Calculated properties

| crystal | space group | case | theory | result |
|---|---|---|---|---|
| Sc4GaTe2Se | P2/m | neutral Ga-on-Sc antisite (next to 2 Ga, 1 Se and 3 Te), 32-atom cell | DFT-PBEsol | density of states N(E) averaged over approximately E<sub>F</sub> ± 0.4 eV 0.447 states/eV per atom |
| Mo2As3 | C2/m | - | DFT (r2SCAN) | density of states N(E) averaged over approximately E<sub>F</sub> ± 0.4 eV 0.404 states/eV per atom |
| OsOCl<sub>2</sub> | Immm | - | DFT (r2SCAN) | density of states N(E) averaged over approximately E<sub>F</sub> ± 0.4 eV 0.196 states/eV per atom |
| YAuBi<sub>2</sub> | P4/mmm | Sn replacing Bi (Sn<sub>Bi</sub>), 1/16 substitution | BEEF-vdW | density of states N(E) averaged over approximately E<sub>F</sub> ± 0.4 eV 0.484 states/eV per atom |
| AuZnGe | F-43m | Mg substituting for Zn, 1 in 8 | DFT-PBEsol | density of states N(E) averaged over approximately E<sub>F</sub> ± 0.4 eV 0.279 states/eV per atom |
| Mo2Ru2CN | Pm | - | HSEsol | density of states N(E) averaged over approximately E<sub>F</sub> ± 0.4 eV 0.392 states/eV per atom |
| delta′-Ti2N | I41/amd | Al substituting for Ti, 25% Al | hybrid DFT (HSE06) | density of states N(E) averaged over approximately E<sub>F</sub> ± 0.4 eV 0.250 states/eV per atom |
| tetragonal Nb<sub>4</sub>N<sub>3</sub> | - | Hf replacing Nb (Hf<sub>Nb</sub>) (5-fold site), 1/20 substitution | GAM | density of states N(E) averaged over approximately E<sub>F</sub> ± 0.4 eV 0.423 states/eV per atom |
| CsTe<sub>2</sub>O<sub>6</sub> | Fd-3m | neutral interstitial Xe (Xe<sub>i</sub>), simulation box of 36 atoms | DFT-PBEsol | density of states N(E) averaged over approximately E<sub>F</sub> ± 0.4 eV 0.033 states/eV per atom |
| Sr<sub>3</sub>CaAl<sub>8</sub> | P3m1 | - | optB88-vdW | density of states N(E) averaged over approximately E<sub>F</sub> ± 0.4 eV 0.484 states/eV per atom |
| SrRuRhP<sub>2</sub> | I-4m2 | - | DFT (r2SCAN) | density of states N(E) averaged over approximately E<sub>F</sub> ± 0.4 eV 0.316 states/eV per atom |
| Sr2MoAlO6 | Fm-3m | neutral O vacancy, 40-atom cell | DFT (r2SCAN) | density of states N(E) averaged over approximately E<sub>F</sub> ± 0.4 eV 0.239 states/eV per atom; spin polarization P close to the Fermi level 96.74 %; total spin magnetic moment of the cell 6 μB |
| CuZnRhO<sub>4</sub> | Imma | - | optPBE-vdW | density of states N(E) averaged over approximately E<sub>F</sub> ± 0.4 eV 0.652 states/eV per atom |
| Ba<sub>2</sub>Pd<sub>4</sub>AuSn<sub>3</sub> | C222 | - | DFT-PBEsol | density of states N(E) averaged over approximately E<sub>F</sub> ± 0.4 eV 0.549 states/eV per atom |
| Zr2TiIn | P4/mmm | neutral Zr vacancy, 32-atom cell | r²SCAN+SOC | density of states N(E) averaged over approximately E<sub>F</sub> ± 0.4 eV 1.095 states/eV per atom |
| TiIrCo<sub>2</sub> | P4/mmm | Hf replacing Ti (Hf<sub>Ti</sub>), 1/8 substitution | MVS | density of states N(E) averaged over approximately E<sub>F</sub> ± 0.4 eV 1.188 states/eV per atom |